First-principles data

zinc oxide ZnO (space group F4̄3m), Liᵢ×, 32-atom cell, Zn-rich by PET-OMat-S (machine-learned potential) → energy of formation -0.39 eV
AlGa3C2O2 (space group Pm) by r2SCAN+D3(BJ) (remark: doubtful: it includes the strain energy of another functional's geometry) → ΔH_mix relative to Ga₂CO (R3m) and Al₂CO (R3m) -34.14 meV atom⁻¹